[r²SCAN+rVV10//rev-vdW-DF2] I abstraction from SiI₂N(C(CH₃)(NCH(CH₃)₂))(CH(CH₃)₂)* by the Ni-terminated δ-Ni₂Si(100) surface (axes b < a < c) to form SiIN(C(CH₃)(NCH(CH₃)₂))(CH(CH₃)₂)* + I* (remark: the same calculation in rev-vdW-DF2 missed its lab check): E_a from the adsorbed reactant = 0.27 eV
[RPBE//rev-vdW-DF2] dissociation of adsorbed H₂ into 2 H adatoms on Si-terminated tetragonal MoSi₂(112) at an initial H coverage of 9.7 nm⁻², 1.24 nm² cell (remark: the barrier may be too high, as the path starts above the reactants' lowest state; the surface itself rearranges; the layer rearranges into a higher form than its reference, and a lower one may exist; DFT didn't follow the whole path): E_a from the adsorbed reactant = 1.56 eV, E_TS relative to the gas-phase reactant = 1.59 eV
[optB88-vdW//rev-vdW-DF2] the reaction CHNH2* → NH2* + CH* on Al/Co-terminated CoAl(110) (remark: the same calculation in rev-vdW-DF2 missed its lab check): E_a from the adsorbed reactant = 0.46 eV
[r²SCAN+rVV10//rev-vdW-DF2] hydrogen transfer from CH₃NCH* to the Sc/Si-terminated ScSi(010) surface (c < a < b axis convention) to give CH₃NC* and H* (remark: the same calculation in rev-vdW-DF2 missed its lab check): E_a from the adsorbed reactant = 0.87 eV
[RPBE//rev-vdW-DF2] B–C bond cleavage (BC* → B* + C*) on the (321) face of Mo (remark: only an estimate, as no saddle converged): E_a from the adsorbed reactant = 0.92 eV
[RPBE//rev-vdW-DF2] reaction Ti(CH3NCH2)(N(CH3)2)3* → Ti(N(CH3)2)3* + CH3NCH2* on Al-terminated γ-TiAl(110) (remark: may include the slab's own magnetism; a lower path, on which other bonds change too, may exist): E_a from the adsorbed reactant = 0.39 eV
[r²SCAN+rVV10//rev-vdW-DF2] dissociation of adsorbed AlBrI into AlI* and Br* on Al-terminated Al₃Ti(110) (remark: the same calculation in rev-vdW-DF2 missed its lab check): E_a from the adsorbed reactant = 0.38 eV
[rev-vdW-DF2] the reaction Al(CH3)Cl* → Al(CH3)* + Cl* on W(110) (remark: this method missed its lab check; a bond is so stretched that an adsorbate may be little more than its pieces): E_a from the adsorbed reactant = 0.02 eV
[r²SCAN+rVV10//rev-vdW-DF2] the reaction MoO2(NH)Cl* → MoO2NCl* + H* on Mo/N-terminated β-Mo2N(001) (remark: the same calculation in rev-vdW-DF2 missed its lab check; the program warned about an electronic state): E_a from the adsorbed reactant = 1.44 eV
[r²SCAN+rVV10//rev-vdW-DF2] reaction CH2NH2* → CH2* + NH2* on Si/Ti-terminated C54-TiSi2(131) (axes a < b < c) (remark: the same calculation in rev-vdW-DF2 missed its lab check): E_a from the adsorbed reactant = 0.91 eV
[RPBE//rev-vdW-DF2] elementary step SiHCl₂* → SiCl₂* + H* on the Si-terminated (011) surface of IrSi (axes b < a < c) (remark: a lower path, on which other bonds change too, may exist): E_a from the adsorbed reactant = 0.43 eV
[optB88-vdW//rev-vdW-DF2] the reaction CH3N(CH)CH2* → CH3N(C)CH2* + H* on Ir(111) (remark: the same calculation in rev-vdW-DF2 missed its lab check): E_a from the adsorbed reactant = 0.82 eV